Computed values

We ran r2SCAN+rVV10 with HSE06 band edges on ScAs(100)/InP(110), fit 2 (remark: this method failed a lab check: a barrier's change between two metals on one substrate) and found that its n-type Schottky barrier is 0.203 eV and its p-type Schottky barrier is 1.18 eV.
When TiAl3(112)/NiSi3P4(102) is calculated with r2SCAN+rVV10 with HSE06 band edges (remark: this method failed a lab check: a barrier's change between two metals on one substrate), the n-type Schottky barrier is 0.485 eV and the p-type Schottky barrier is 0.428 eV.
We ran r2SCAN+rVV10 with HSE06 band edges on hexagonal C(0001)/IrF3(0001) (remark: this method failed a lab check: a barrier's change between two metals on one substrate) and found that its n-type Schottky barrier is 2.12 eV and its p-type Schottky barrier is 1.11 eV.
When TiAlN2(001) [rock salt (100)]/Sb2Se3(101) is calculated with r2SCAN+rVV10 with HSE06 band edges (remark: this method failed a lab check: a barrier's change between two metals on one substrate), the n-type Schottky barrier is -0.0220 eV and the p-type Schottky barrier is 1.36 eV.
We ran r2SCAN+rVV10 with HSE06 band edges on Pmmn Cu3Al(100) on Fmmm Cs2P3(111), fit 2 (remark: this method failed a lab check: a barrier's change between two metals on one substrate) and found that its n-type Schottky barrier is 0.805 eV and its p-type Schottky barrier is 0.584 eV.
When Ni3P(101)/AlTaO4(010) is calculated with r2SCAN+rVV10 with HSE06 band edges (remark: this method failed a lab check: a barrier's change between two metals on one substrate), the n-type Schottky barrier is 1.45 eV and the p-type Schottky barrier is 3.53 eV.
When PtIn2(111)/Si(111) is calculated with r2SCAN+rVV10 with HSE06 band edges (remark: this method failed a lab check: a barrier's change between two metals on one substrate), the n-type Schottky barrier is 0.788 eV and the p-type Schottky barrier is 0.328 eV.
When Al(110)/In2Se3(10-10) is calculated with r2SCAN+rVV10 with HSE06 band edges (remark: this method failed a lab check: a barrier's change between two metals on one substrate), the n-type Schottky barrier is 0.330 eV and the p-type Schottky barrier is 1.53 eV.
When NdTe(100)/MgO(100) is calculated with r2SCAN+rVV10 with HSE06 band edges (remark: this method failed a lab check: a barrier's change between two metals on one substrate; 4f levels left out), the n-type Schottky barrier is 3.15 eV and the p-type Schottky barrier is 3.54 eV.
When IrO2(110)/BaTe(100) is calculated with r2SCAN+rVV10 with HSE06 band edges (remark: this method failed a lab check: a barrier's change between two metals on one substrate), the n-type Schottky barrier is 0.541 eV and the p-type Schottky barrier is 1.50 eV.
When Ta(110)/GeF2(101) is calculated with r2SCAN+rVV10 with HSE06 band edges (remark: this method failed a lab check: a barrier's change between two metals on one substrate), the n-type Schottky barrier is 1.66 eV and the p-type Schottky barrier is 3.48 eV.
When Fm-3m Al(100) on P4/nmm BaHBr(001) is calculated with r2SCAN+rVV10 with HSE06 band edges (remark: this method failed a lab check: a barrier's change between two metals on one substrate), the n-type Schottky barrier is 2.10 eV and the p-type Schottky barrier is 1.98 eV.
We ran r2SCAN+rVV10 with HSE06 band edges on Fm-3m ScB12(110) on Pnma GeS(001) (remark: this method failed a lab check: a barrier's change between two metals on one substrate) and found that its n-type Schottky barrier is 0.787 eV and its p-type Schottky barrier is 0.902 eV.
We ran r2SCAN+rVV10 with HSE06 band edges on a Ni(100) contact to single-layer WS2 (remark: this method failed a lab check: a barrier's change between two contacts, against spectra) and found that its n-type Schottky barrier is 0.848 eV and its p-type Schottky barrier is 1.22 eV.
When ZrB12(110)/Ba3MgNb2O9(11-20) is calculated with r2SCAN+rVV10 with HSE06 band edges (remark: this method failed a lab check: a barrier's change between two metals on one substrate), the n-type Schottky barrier is 0.371 eV and the p-type Schottky barrier is 3.89 eV.
When SiGe(110) with a WSi2 overlayer is calculated with r2SCAN with HSE06 band edges, the n-type Schottky barrier is 0.711 eV and the p-type Schottky barrier is 0.323 eV.
When Ni(100)/RuSi(100) is calculated with r2SCAN+rVV10 with HSE06 band edges (remark: this method failed a lab check: a barrier's change between two metals on one substrate), the n-type Schottky barrier is 0.428 eV and the p-type Schottky barrier is 0.269 eV.
We ran r2SCAN+rVV10 with HSE06 band edges on TaS2(0001)/WS2(0001) (remark: this method failed a lab check: a barrier's change between two metals on one substrate) and found that its n-type Schottky barrier is 1.37 eV and its p-type Schottky barrier is 0.137 eV.
When WC(11-20)/CdAs2O6(10-10) is calculated with r2SCAN+rVV10 with HSE06 band edges (remark: this method failed a lab check: a barrier's change between two metals on one substrate), the n-type Schottky barrier is 0.600 eV and the p-type Schottky barrier is 3.62 eV.
We ran r2SCAN+rVV10 with HSE06 band edges on Pt2Si(112)/K2O(110), fit 3 (remark: this method failed a lab check: a barrier's change between two metals on one substrate) and found that its n-type Schottky barrier is 0.986 eV and its p-type Schottky barrier is 2.23 eV.
We ran r2SCAN+rVV10 with HSE06 band edges on Pm-3m LaZn(110) on Fm-3m CaF2(110), fit 2 (remark: this method failed a lab check: a barrier's change between two metals on one substrate) and found that its n-type Schottky barrier is 1.46 eV and its p-type Schottky barrier is 8.03 eV.
We ran r2SCAN+rVV10 with HSE06 band edges on Na(100)/BiInO3(110), fit 2 (remark: this method failed a lab check: a barrier's change between two metals on one substrate) and found that its n-type Schottky barrier is 1.53 eV and its p-type Schottky barrier is 2.31 eV.
When ScGe2(010)/BaSiN2(010) is calculated with r2SCAN+rVV10 with HSE06 band edges (remark: this method failed a lab check: a barrier's change between two metals on one substrate), the n-type Schottky barrier is 3.71 eV and the p-type Schottky barrier is 0.427 eV.
We ran r2SCAN+rVV10 with HSE06 band edges on TiSi(001)/ThNiSn(110) (remark: this method failed a lab check: a barrier's change between two metals on one substrate) and found that its n-type Schottky barrier is -0.0225 eV and its p-type Schottky barrier is 0.255 eV.
When the Ir(111)/α-cristobalite-type SiO2(001) interface is calculated with r2SCAN+rVV10 with HSE06 band edges, the n-type Schottky barrier is 3.98 eV.
When Pd2Si on ZnSe(110) is calculated with r2SCAN with HSE06 band edges (remark: this method failed a lab check: a barrier's change between two contacts on one III–V crystal; this method failed a lab check: a barrier's change between two nitrides or other such compounds on Si or Ge), the n-type Schottky barrier is 1.04 eV and the p-type Schottky barrier is 1.25 eV.
When Pm-3m TmTl(110) on F-43m BN(110) is calculated with r2SCAN+rVV10 with HSE06 band edges (remark: this method failed a lab check: a barrier's change between two metals on one substrate; 4f levels left out), the n-type Schottky barrier is 3.02 eV and the p-type Schottky barrier is 2.77 eV.
We ran r2SCAN+rVV10 with HSE06 band edges on Pm-3m NdZn(100) on C2/m Zn2V2O7(110) (remark: this method failed a lab check: a barrier's change between two metals on one substrate; 4f levels left out) and found that its n-type Schottky barrier is 0.210 eV and its p-type Schottky barrier is 3.24 eV.
We ran r2SCAN+rVV10 with HSE06 band edges on W2C(010)/BeS(110) (remark: this method failed a lab check: a barrier's change between two metals on one substrate) and found that its n-type Schottky barrier is 1.69 eV and its p-type Schottky barrier is 2.39 eV.
We ran r2SCAN+rVV10 with HSE06 band edges on Fm-3m Cu(100) on P4/nmm ThOTe(001) (remark: this method failed a lab check: a barrier's change between two metals on one substrate) and found that its n-type Schottky barrier is -0.297 eV and its p-type Schottky barrier is 0.839 eV.
We ran r2SCAN+rVV10 with HSE06 band edges on a Ga(010) contact to single-layer InSe (remark: this method failed a lab check: a barrier's change between two contacts, against spectra) and found that its n-type Schottky barrier is 0.280 eV and its p-type Schottky barrier is 2.13 eV.
We ran r2SCAN+rVV10 with HSE06 band edges on TiC(100)/InGaAs2(100) [zincblende (110)], fit 3 (remark: this method failed a lab check: a barrier's change between two metals on one substrate) and found that its n-type Schottky barrier is -0.396 eV and its p-type Schottky barrier is 0.955 eV.